DFT results

Br-substituted H:Si(100)-(2×1) (1.7 Br/nm² replacing H, originally one H per dimer atom), recoil ejection of Br from the surface, momentum imparted along the outward normal to the topmost atom, Br, held to the surface by 1 Br-Si bond, 1.18 nm² surface cell at 0 K; r2SCAN meta-GGA (remark: Bader's method divides the host's own bonds unreliably); avg. Bader charge (bonded Si neighbors, pre-kick): 0.47 e